formula  space group  system  functional  surface energy σ [J m⁻²]
Y5Ag2Bi  I4/mcm  (100) surface  r2SCAN+rVV10  1.2